compound, symmetry, system, functional, remark, result
VRu3Si2, P4/mmm, "neutral Ru vacancy (14-fold site), 24-atom cell", DFT-PBEsol, -, density of states within about 0.4 eV of the Fermi energy 0.568 states/eV per atom; total spin moment ms of the cell 0.000 Bohr magnetons; largest local spin magnetic moment μ_spin 0.000 Bohr magnetons
HfZr4Se7Te3, P3m1, -, HSE06+D3(BJ), -, density of states within about 0.4 eV of the Fermi energy 0.153 states/eV per atom
rhombohedral MoB2, -, "Pd substituting for Mo (PdMo), with 12.5% palladium", AM05, -, density of states within about 0.4 eV of the Fermi energy 0.366 states/eV per atom
AlAu2Pd2, I4/mmm, "Zn substituting for Al (ZnAl), substituted fraction x = 1/5", SOGGA, -, density of states within about 0.4 eV of the Fermi energy 0.289 states/eV per atom
Al4Cu2Ag, R-3m, "neutral Cu vacancy (VCu), 28-atom supercell", DFT-PBEsol, -, density of states within about 0.4 eV of the Fermi energy 0.306 states/eV per atom
PdNi2V4, Cmmm, -, HISS+SOC, -, density of states within about 0.4 eV of the Fermi energy 0.565 states/eV per atom; alloy formation enthalpy from the P6/mmm parent compounds V4Ni3 and V4Pd3 13.47 meV/atom
Al4TaTi, I-4m2, -, r²SCAN+SOC, -, density of states within about 0.4 eV of the Fermi energy 0.455 states/eV per atom
AlTa4B10, P6/mmm, -, v2-sregTM, -, density of states within about 0.4 eV of the Fermi energy 0.257 states/eV per atom
ordered Ta0.875Nb0.125C, R-3m, -, DFT-r2SCAN, -, density of states within about 0.4 eV of the Fermi energy 0.304 states/eV per atom
Co7Zr4Ge3Si3, R3m, "neutral antisite Si on the Co sublattice (SiCo) (6-fold site), 34-atom supercell", r²SCAN+rVV10, -, density of states within about 0.4 eV of the Fermi energy 0.606 states/eV per atom
TiMoGe2Si2, F222, -, DFT (LDA), -, density of states within about 0.4 eV of the Fermi energy 0.396 states/eV per atom
GaNb4Te6Se2, Imm2, "neutral Se vacancy (VSe), 26-atom supercell", r²SCAN+SOC, "doubtful: the average over energy may be far from the value at the Fermi level itself, and can even change the other way", density of states within about 0.4 eV of the Fermi energy 0.417 states/eV per atom
Ta4Mo5, I4/mmm, "Zr substituting for Ta, 1 in 12", DFT-PBEsol, -, density of states within about 0.4 eV of the Fermi energy 0.686 states/eV per atom
VTiCrSe4, P1, -, TASK, -, density of states within about 0.4 eV of the Fermi energy 0.400 states/eV per atom; spin polarization near the Fermi level 99.86 %; largest local spin magnetic moment μ_spin 3.639 Bohr magnetons
GaMo2C MAX phase, P63/mmc, "vanadium substituting for Mo, substituted fraction x = 1/16", r²SCAN+SOC, -, density of states within about 0.4 eV of the Fermi energy 0.564 states/eV per atom
GaPtV6, Pm-3, "neutral Pt vacancy (Vac_Pt), 32-atom supercell", DFT-HSE06, -, density of states within about 0.4 eV of the Fermi energy 0.870 states/eV per atom
Y4As3Te, P63/mmc, "I substituting for Te (ITe), substituted fraction x = 1/6", r²SCAN+SOC, -, density of states within about 0.4 eV of the Fermi energy 0.286 states/eV per atom
Sn6Rh4La, I-42m, -, DFT-r2SCAN, -, density of states within about 0.4 eV of the Fermi energy 0.402 states/eV per atom
TaHfTiSe6, P3m1, "neutral interstitial H atom (H_i), 36-atom supercell", r²SCAN-L, -, density of states within about 0.4 eV of the Fermi energy 0.408 states/eV per atom
Ta4WMo3, Pmmm, "neutral Mo vacancy (site 2 of 2), 32-atom cell", r²SCAN+SOC, -, density of states within about 0.4 eV of the Fermi energy 0.807 states/eV per atom
V3Cr5, Cmmm, "neutral V-on-Cr antisite (site 3 of 3), 32-atom cell", N12, -, density of states within about 0.4 eV of the Fermi energy 0.863 states/eV per atom
Zr4NbN5, R-3m, "neutral C interstitial, 30-atom cell", r²SCAN+SOC, -, density of states within about 0.4 eV of the Fermi energy 0.293 states/eV per atom
Ir2CaBaN2, P-4m2, -, BLYP, -, density of states within about 0.4 eV of the Fermi energy 0.357 states/eV per atom
In3Au4Sb3, P3m1, "Cd substituting for Au (CdAu) (site 3 of 4), with 8.33% cadmium", DFT-HSE06, doubtful, density of states within about 0.4 eV of the Fermi energy 0.308 states/eV per atom
α-Cr2Ti, -, "Mo substituting for Cr (MoCr), substituted fraction x = 1/16", DFT-PBEsol, -, density of states within about 0.4 eV of the Fermi energy 0.681 states/eV per atom
Al7AgPt5Ru2, Cm, "Ge substituting for Al (GeAl) (site 4 of 7), substituted fraction x = 1/21", DFT-HSE06, "doubtful: the cells may differ in a second way, such as a distortion that only some of them made, so their differences needn't come from the stated change", density of states within about 0.4 eV of the Fermi energy 0.419 states/eV per atom
Cs2AuCdO, P-1, -, HSEsol, -, density of states within about 0.4 eV of the Fermi energy 0.150 states/eV per atom
Au5Ta, P4/mmm, "neutral Au vacancy (VAu) (site 3 of 3), 24-atom supercell", DFT (LDA), -, density of states within about 0.4 eV of the Fermi energy 0.504 states/eV per atom
SnSeTe, Pnma, "Bi substituting for Sn, 1 in 8", DFT-PBEsol, -, density of states within about 0.4 eV of the Fermi energy 0.342 states/eV per atom
AlRuSr2O6, Fm-3m, "neutral Al vacancy (VAl), 40-atom supercell", DFT-PBEsol, not the ground state, density of states within about 0.4 eV of the Fermi energy 0.452 states/eV per atom; spin polarization near the Fermi level 18.33 %
Ti3NbHfC5, R3m, -, r²SCAN+SOC, -, density of states within about 0.4 eV of the Fermi energy 0.207 states/eV per atom
Al7MgBa2, P-4m2, "Pb substituting for Mg (PbMg), substituted fraction x = 1/4", DFT-PBEsol, -, density of states within about 0.4 eV of the Fermi energy 0.304 states/eV per atom